DFT results

Q: What does optB86b-vdW on r2SCAN geometries give for dissolved Y in ZrN (space group Fm-3m) (rich limits set by the pure elements or spontaneous vacancies, ignoring other compounds) (remark: the same calculation in r2SCAN missed its lab check)?
A: The equilibrium activation energy of diffusion by Zr vacancies, from its most stable site (Zr-rich) is 7.23 eV and the equilibrium activation energy of diffusion by Zr vacancies, from its most stable site (N-rich) is 4.41 eV.

Q: What does RPBE on r2SCAN geometries give for solute Y atoms in ZrC (zirconium(IV) carbide) (space group Fm3̄m) (chemical-potential range limited by precipitation of the pure elements or by vacancies forming spontaneously, without other compounds as competing phases) (remark: the same calculation in r2SCAN missed its lab check; this route is in doubt)?
A: The equilibrium activation energy of diffusion by Zr vacancies, from its most stable site (Zr-rich) is 10.69 eV and the equilibrium activation energy of diffusion by Zr vacancies, from its most stable site (C-rich) is 9.81 eV.

Q: What does RPBE on r2SCAN geometries give for solute Sn atoms in ZrB₂ (zirconium boride) (space group P6/mmm) (chemical-potential range limited by precipitation of the pure elements or by vacancies forming spontaneously, without other compounds as competing phases) (remark: the same calculation in r2SCAN missed its lab check; may not be converged with the cell's size; this route is in doubt)?
A: The equilibrium activation energy of diffusion by Zr vacancies, from its most stable site (Zr-rich) is 10.51 eV and the equilibrium activation energy of diffusion by Zr vacancies, from its most stable site (B-rich) is 6.50 eV.

Task: estimate the r2SCAN result for solute Sc atoms in ZrSi₂ (zirconium disilicide) (space group Cmcm) (chemical-potential range limited by precipitation of the pure elements or by vacancies forming spontaneously, without other compounds as competing phases) (remark: this method missed its lab check).
Answer: equilibrium activation energy of diffusion by Zr vacancies, from its most stable site (Zr-rich) 8.26 eV and equilibrium activation energy of diffusion by Zr vacancies, from its most stable site (Si-rich) 6.68 eV